First-principles data

GGA-PBEsol predicts that a single Co adatom on Mo(110) with Mn in a quarter of its top layer (remark: the added element's arrangement is assumed) has a shortest adatom–Mn bond length at the global-minimum site of 2.18 Å, an elevation above the unadsorbed surface's outermost atom at the energetically lowest site of 1.45 Å, an atoms-in-molecules (AIM) charge at the lowest-energy site of -0.34 e and an absolute value of the Hirshfeld-projected spin moment on the adatom, most stable site of 1.27 Bohr magnetons.